Calculated properties

Ba2Si3O8 in P21 by DFT (r2SCAN) -> Frohlich coupling strength for holes 15.8
Bi2TbO4I in P4/mmm, tetragonal by DFT (r2SCAN) -> Frohlich coupling strength for holes 2.96, E_bind of the hole polaron 121 meV, h⁺ polaron eff. mass 2.3 m_0
Bi2TmO4I in P4/mmm, tetragonal by DFT (r2SCAN) -> Frohlich coupling strength for holes 2.91, E_bind of the hole polaron 119 meV, h⁺ polaron eff. mass 2.2 m_0
CaNb4O11 in P6322 by DFT (r2SCAN) -> Frohlich coupling strength for holes 3.66, E_bind of the hole polaron 313 meV, h⁺ polaron eff. mass 9.2 m_0
TiNb(PO4)3 in R3c by DFT (r2SCAN) -> Frohlich coupling strength for holes 6.16
MoW3Se8 in P-6m2, hexagonal by r2SCAN+rVV10 and r2SCAN -> Frohlich coupling strength for holes 0.023, E_bind of the hole polaron 0.76 meV, h⁺ polaron eff. mass 1.0 m_0
LaAu3F12 in R-3c by DFT (r2SCAN) -> Frohlich coupling strength for holes 13.0
ilmenite-type ZnGeO3 in R-3, rhombohedral by DFT (r2SCAN) -> Frohlich coupling strength for holes 4.22, E_bind of the hole polaron 324 meV
Bi2LuO4Br in P4/mmm, tetragonal by DFT (r2SCAN) -> Frohlich coupling strength for holes 2.78, E_bind of the hole polaron 128 meV, h⁺ polaron eff. mass 2.0 m_0
SiO2 in C222, orthorhombic by DFT (r2SCAN) -> Frohlich coupling strength for holes 10.7
TaPrO4 in P21/c, monoclinic by DFT (r2SCAN) -> Frohlich coupling strength for holes 4.76, E_bind of the hole polaron 356 meV
DyCo(CN)6·4H2O in Cmcm, orthorhombic by r2SCAN+rVV10 and r2SCAN -> Frohlich coupling strength for holes 6.17